Simulation summary

With MACE-MPA-0 (machine-learned potential), we obtain for a (010) slab of PtNiSi2 [#26] (5.9 Å thick film) a specific surface energy of 1.8 J/m^2.

With optB88-vdW, we obtain for a (110) slab of B1 ZrN (11.4 Å thick film) a theoretical E_gap of 0.0 eV. In the lab, bulk ZrN (NaCl type, Fm-3m) shows a band gap of 0 eV (a metal, no gap).